Task: estimate the r²SCAN result for vanadium (V, which isn't a vacancy) on Si's site next to interstitial F in 4H-SiC (P63mc) (in its lowest form at each charge) (remark: not checked against measurements).
Answer: transition level above valence band (0/-1) 1.26 eV, pressure coefficient of the transition level's height above the valence band (0/-1) 11 meV/GPa and pressure coefficient of the transition level's depth below the conduction band (0/-1) -9 meV/GPa

Q: What does harmonic transition-state theory on rev-vdW-DF2 give for Cu(111): cyclo[CH2CH2CH2CH2CH]* → cyclo[CH2CH2CH2CHCH]* + H* (remark: this method missed its lab check on barriers)?
A: The log10 of the forward rate constant in s⁻¹ (200 °C) is 8.4, the log10 of the forward rate constant in s⁻¹ (300 °C) is 9.2, the log10 of the forward rate constant in s⁻¹ (400 °C) is 9.8 and the log10 of the backward rate constant in s⁻¹ (300 °C, per site at unit coverages) is 6.6.

Q: What does HSE06 on r²SCAN geometries give for an O atom (bonded to 2 In and 1 Ga; 3.69 Å from the defect) at an O vacancy holding one H (charge +1; as H on metal; the missing O was bonded to 2 In and 1 Ga; nearest metals Ga at 1.7 Å, In at 2.1 Å, In at 2.3 Å, Ga at 3.4 Å and Ga at 3.5 Å) in amorphous In-Ga-O with In:Ga = 1:2 (remark: such values missed their lab check; a learned potential made the glass)?
A: The quadrupole coupling C_Q of ¹⁷O is 5.61 MHz.

Task: estimate the r²SCAN result for an O atom (bonded to 1 Ga and 3 Zn; 1.85 Å from the defect) at interstitial H (charge +1; as a hydroxyl; nearest metals Ga at 2.4 Å, Zn at 2.5 Å, Zn at 2.5 Å, Zn at 2.7 Å and Zn at 2.7 Å) in amorphous Ga-Zn-O with Ga:Zn = 1:2 (remark: such values missed their lab check; a learned potential made the glass; includes a lasting rearrangement of the glass; the sign means little, as η is near 1).
Answer: quadrupole coupling C_Q of ¹⁷O -3.01 MHz and field-gradient asymmetry η 0.99

Task: estimate the PBEsol on rescaled r²SCAN geometries result for an added carbon atom in amorphous Ti42C17N41 (in one cell, at the most stable site, with nearby atoms C 1.41, C 1.45, Ti 2.05, Ti 2.57 Å away, without zero-point energy) (remark: not checked against measurements; the glass itself settled at a site, which makes this unsure; a most stable site has a host atom moved to another place, and a lower one may have been missed; a learned potential made the glass).
Answer: solution energy at the most stable site (per atom, from diamond) -0.06 eV

Task: estimate the HSE06 on r²SCAN geometries result for BAs (F-43m) with Mg on 3.12% of the B sites (1.1×10²¹ cm⁻³) (periodic array of neutral dopants, at the undoped r2SCAN lattice, no spin-orbit coupling) (remark: not checked against measurements).
Answer: Fermi level below the valence band edge (undoped host with as many holes in jellium) 0.392 eV

Q: What does PBEsol give for the band of the Hf-O stretch of OH bonded to Hf (mixed with the bend of OH bonded to Hf; the 2nd highest in wavenumber of 3 such; one mode per cell) at the reacting site before the step Hf-O-H* + SiH(NMe2)3 → Hf-O-SiH(NMe2)2* + HNMe2 (earlier: HfCl4 binds at O-H and loses Cl as HCl, then H2O replaces the grafted group's Cl with OH, releasing HCl (three times)) on Q³ α-cristobalite SiO2(101) surface (4.9 SiOH nm⁻²) (lateral cell size 1.6 nm²) (remark: such values missed their lab check in r2SCAN+rVV10; less sure, as it couples to atoms that were held)?
A: The harmonic wavenumber is 617 cm-1.

Q: What does DD-PBE0 on HSE06 geometries give for F on O's site next to Ti on Ga's site in β-Ga2O3 (C2/m) (charge +1, spin 1/2, on the O site with 3 Ga at a mean 1.91 Å and the Ga site with 6 O at a mean 2.00 Å, about C1 symmetry)?
A: The net spin on all the F atoms is 0.02 electrons, the net spin on all the Ga atoms is 0.02 electrons, the net spin on all the O atoms is 0.06 electrons and the net spin on all the Ti atoms is 0.91 electrons.

Task: estimate the HSE06 result for a N dopant on an O site neighboring a Si-on-Hf antisite in hafnium silicate (I41/amd, tetragonal) (ground-state configuration in each charge state) (remark: the supercell may bias an open shell's anisotropy; not checked against measurements).
Answer: change in formation energy at a hydrostatic volume change of -1.5% (charge 0) -234 meV, change in formation energy at -2% biaxial strain in the (001) plane (charge 0) -898 meV and change in formation energy at -1% strain under uniaxial stress along [100] in the most favourable orientation (charge 0) -231 meV

Task: estimate the HSE06 result for an O vacancy near the interface of HfO2/SiO2 on Si(001) (model 2) (1.1 Å into amorphous HfO2 from interface 3 (the second SiO2/HfO2 interface), site bonded to 2 Hf + 1 Si) (remark: one site in one model; one charge is only metastable; includes a wider rearrangement of the stack; not converged with the cell's size; a lower structure may be missing; this method missed its lab check).
Answer: transition level above valence band of Si (+2/+1) 1.72 eV, transition level below conduction band of Si (+2/+1) -0.60 eV, transition level above valence band of amorphous HfO2 (+2/+1) 4.55 eV, transition level below conduction band of amorphous HfO2 (+2/+1) 1.00 eV, transition level above valence band of amorphous SiO2 (+2/+1) 5.31 eV and transition level below conduction band of amorphous SiO2 (+2/+1) 2.16 eV

Q: What does r²SCAN give for a Zn atom (bonded to 4 O; 1.78 Å from the defect) at an O vacancy with one H 4.0 Å away (charge +1; as H on metal; the missing O was bonded to 1 In and 2 Zn; the metals nearest to the vacant site are Zn at 1.8 Å, In at 2.2 Å, Zn at 2.3 Å, In at 2.8 Å and Ga at 3.1 Å) in amorphous InGaZnO4 (cooled at 270 K/ps) (remark: not checked against measurements; a learned potential made the glass; includes a lasting rearrangement of the glass; without the cell's charged background, about 0.2 eV higher per unit of positive charge; with the core hole its sign may differ)?
A: The initial-state Zn 1s binding-energy shift (relative to its element's mean in the defect-free film) is 0.45 eV and the initial-state Zn 1s binding-energy shift (relative to the same atom without the defect) is 0.23 eV.

Task: estimate the rev-vdW-DF2 result for the reaction Al(iPr-amd)I* → Al(iPr-amd)* + I* on Al/Cu-terminated θ-CuAl2(101) (iPr-amd: N,N'-diisopropylacetamidinate).
Answer: Al-I distance in the transition state (breaking bond) 3.29 Å, magnitude of the transition state's imaginary frequency (rigid slab) 41 cm-1, net Bader charge on the adsorbate in the transition state 0.29 e and zero-point correction to the forward barrier -0.01 eV

Task: estimate the PBEsol on r²SCAN geometries result for vacancy-assisted Rh migration in AlTi2N (P63/mmc, hexagonal) (on the Al sublattice, in a pair with one Al vacancy) (remark: the same calculation in r2SCAN missed its lab check; diffusion in real samples may be far faster).
Answer: activation energy of diffusion with equilibrium vacancies (against bulk Al) 4.06 eV

Q: What does HSE06 on r²SCAN geometries give for a Zn atom (bonded to 4 O; 3.58 Å from the defect) at an O vacancy holding one H (charge -1; as H on metal; the missing O was bonded to 3 Ga; nearest metals Ga at 1.6 Å, Ga at 1.7 Å, Ga at 2.2 Å, Ga at 3.2 Å and Ga at 3.3 Å) in amorphous Ga-Zn-O with Ga:Zn = 5:1 (remark: such values missed their lab check; a learned potential made the glass; metals trap two of the electrons)?
A: The quadrupole coupling C_Q of ⁶⁷Zn is -27.4 MHz.

Task: estimate the optB88-vdW//rev-vdW-DF2 result for the reaction Ru(C6H6)(tmm)* → Ru(C6H6)* + tmm* on Ru(0001) precovered with 7.5 NH per nm² (1.59 nm² cell, tmm: trimethylenemethane) (remark: the same calculation in rev-vdW-DF2 missed its lab check on clean surfaces' barriers; the layer has a lower arrangement that the search missed; the barrier may be too high, as the path starts above the reactants' lowest state; the clean surface's value is doubtful; it binds differently on the clean surface).
Answer: energy of the transition state less that on the clean surface, both relative to the gas 1.06 eV

Task: estimate the r²SCAN ΔSCF on r²SCAN+rVV10 geometries result for a C atom (bonded to 2 H and 2 C; one of 2 alike) of intact adsorbed BuSH on bare anatase TiO2(101) (coverage 0.86 per nm²) (remark: its lab check passed, but had no case like this).
Answer: core-level C 1s binding energy (from the vacuum level of the adsorbate-free surface, calibrated to one measured line) 290.21 eV